Zr3Cu4Ga4 in Immm was studied in r2SCAN, where its volume equals 15.8 Å³/atom. The (10-1) face of Mg8Hg4Zn4SeS15 in Cm was studied in r2SCAN, where its surface energy γ equals 0.52 J/m^2. Within r2SCAN, Ba2CrNbO6 in P63/mmc is found to have a largest site-resolved magnetic moment of 2.27 μ_B, a magnetic polarization J of 0.00 T and a lowest energy among non-FM spin configurations, referenced to FM of -81 meV per magnetic atom. ZrTi2 in P6/mmm was studied in r2SCAN, where its largest site-resolved magnetic moment equals 0.78 μ_B, its magnetic polarization J equals 0.00 T, its Fermi-level spin polarization magnitude equals 0.00 % and its lowest energy among non-FM spin configurations, referenced to FM equals -17 meV per magnetic atom. Substitutional germanium on the arsenic site in arsenolite (As4O6) in Fd-3m was studied in the study of a defect (r2SCAN+rVV10, against HSE06's band edges), where its defect formation energy E_f (E_F at midgap, most favorable chemical potentials) equals 1.98 eV. Within PBEsol, the (0001) face of ZrTi3 in P63/mmc is found to have a workfunction of 4.37 eV. Within r2SCAN+U, the neutral oxygen vacancy in Ca5Co3Si4O16 in P-1 is found to have a vacancy-induced Δμ_tot of 0.00 μ_B. Within HSE06 (on a learned potential's structures, which DFT didn't relax again where its forces were small, with any size correction from that potential's own relaxations, and in HSE06's lattice), BaZrN2 in P4/nmm is found to have a HSE06 migration barrier of interstitial Cu along the lowest-energy path of 1.181 eV. Within DD-RSH-CAM with spin-orbit coupling, MgCdZn2Te4 in I-4 is found to have a theoretical band gap of 2.45 eV. Within r2SCAN, against HSE06's band edges, substitutional copper on the magnesium site in MgZn7O8 in P3m1 is found to have a donor depth below E_c of 1.81 eV, an acceptor ionization energy of 2.64 eV and an ionisation energy of the defect's deepest level with respect to the closer band edge of 1.00 eV. Within the study of doping limits (r2SCAN, against HSE06's band edges), zincblende MgTe is found to have a p-type Fermi level limit above E_v of 0.26 eV and an n-type doping limit below the conduction band minimum of -0.12 eV. Within r2SCAN, Pd4Ge in P-1 (remark: −1.93 eV on another face) is found to have a r²SCAN adsorption energy of CO of -1.702 eV. The (111) surface of Si15AsF64 in P-43m was studied in r2SCAN+rVV10, where its surface energy γ equals 0.12 J/m^2. Within PBEsol, Hf5Ge3 in P63/mcm is found to have a weighted surface energy of the Wulff shape of 2.04 J/m^2, a fractional area of the dominant set of symmetry-equivalent faces on the Wulff polyhedron of 32 %, a Wulff shape flatness of 1.105, an elongation of the Wulff polyhedron of 1, a sphericity of the Wulff shape of 0.96 and an E_f of a 5 nm nanoparticle of -0.454 eV per atom. Within r2SCAN, PrSbO4 in P21/c (remark: 4f moments left out) is found to have a net spin moment of 0.00 μB per atom. SrPd2Ga5 in Immm was studied in r2SCAN, where its compression modulus equals 79 GPa. Within r2SCAN+rVV10, against HSE06's band edges, the iron interstitial in BiSbTe3 in R3m is found to have a donor depth below E_c of 0.03 eV and an ionisation energy of the defect's deepest level with respect to the closer band edge of 0.27 eV. K2Se in Pnma was studied in r2SCAN+rVV10, where its net spin moment equals 0.00 μB per atom. Within r2SCAN, the (001) surface of La2Bi in I4/mmm is found to have a surface energy γ of 0.62 J/m^2. Ge2Sb2Se5 in P21/m was studied in r2SCAN+rVV10, where its net spin moment equals 0.00 μB per atom. Within HSE06, Bi16ZrTi15O56 in P-1 is found to have a theoretical band gap of 3.77 eV. The neutral nitrogen vacancy in ScHfN in P3m1 was studied in r2SCAN, where its vacancy-induced Δμ_tot equals 0.62 μ_B. Within r2SCAN, Ag2HgGeSeS3 in Cm is found to have a volume of 23.9 Å³/atom. brannerite-type CdV2O6 in C2/m was studied in the study of doping limits (r2SCAN, against HSE06's band edges), where its n-type doping limit below the conduction band minimum equals 0.36 eV and its p-type Fermi level limit above E_v equals 1.62 eV.